First-principles data

With r²SCAN+rVV10, we obtain for C16H20Mo6N6O22Zn (P-1, No. 2) an elastic stiffness C45 of -7.4 GPa, an elastic stiffness C46 of 7.7 GPa and an elastic stiffness C56 of -5.1 GPa.
With r²SCAN+rVV10, we obtain for C12H10ClFN2O2 (P-1) an elastic stiffness C45 of -0.2 GPa, an elastic stiffness C46 of -0.3 GPa and an elastic stiffness C56 of -1.6 GPa.
With DFT-r2SCAN, we obtain for rhombohedral potassium iodate an elastic stiffness C11 of 53.1 GPa, an elastic stiffness C12 of 20.0 GPa, an elastic stiffness C13 of 18.8 GPa, an elastic stiffness C33 of 28.4 GPa, an elastic stiffness C44 of 19.0 GPa and an elastic stiffness C14 of 4.9 GPa.
With DFT-r2SCAN, we obtain for Cs2HgF4 (I4/mmm, No. 139) an elastic stiffness C11 of 55.6 GPa, an elastic stiffness C12 of 15.8 GPa, an elastic stiffness C13 of 25.9 GPa, an elastic stiffness C33 of 62.8 GPa, an elastic stiffness C44 of 7.4 GPa and an elastic stiffness C66 of 9.5 GPa.
Calculations on Au2Al2Se3S (C2, No. 5) with DFT-r2SCAN yield an elastic stiffness C44 of 15.5 GPa, an elastic stiffness C55 of 9.5 GPa, an elastic stiffness C66 of 32.4 GPa, an elastic stiffness C15 of -1.7 GPa, an elastic stiffness C25 of 7.0 GPa and an elastic stiffness C35 of 3.2 GPa.
Calculations on MgZnTe2 (Cm, No. 8) with r²SCAN+rVV10 yield an elastic stiffness C44 of 15.4 GPa, an elastic stiffness C55 of 19.2 GPa, an elastic stiffness C66 of 14.7 GPa, an elastic stiffness C15 of 6.3 GPa, an elastic stiffness C25 of -2.6 GPa and an elastic stiffness C35 of -1.3 GPa.
With r²SCAN+U+rVV10, we obtain for Ge2VF8 (P-1, No. 2) an elastic stiffness C44 of 16.7 GPa, an elastic stiffness C55 of 6.7 GPa, an elastic stiffness C66 of 4.3 GPa, an elastic stiffness C14 of -1.6 GPa, an elastic stiffness C15 of 0.1 GPa and an elastic stiffness C16 of -2.7 GPa.
With DFT-r2SCAN, we obtain for CsSi(P2O7)F (P21, No. 4) an elastic stiffness C44 of 11.2 GPa, an elastic stiffness C55 of 21.2 GPa, an elastic stiffness C66 of 50.1 GPa, an elastic stiffness C15 of -3.8 GPa, an elastic stiffness C25 of -7.1 GPa and an elastic stiffness C35 of 0.1 GPa.